1. RuAl in Pm-3m, free-standing 0.78 nm thick (111) film, 9 atomic layers, both faces Al-terminated, with 6.5 Cl atoms/nm² adsorbed in an ordered layer on the top face, 300 K, current along [1-21]: PBEsol on rescaled r2SCAN geometries (remark: not checked against measurements) conductivity relative to bulk at the same constant relaxation time 0.223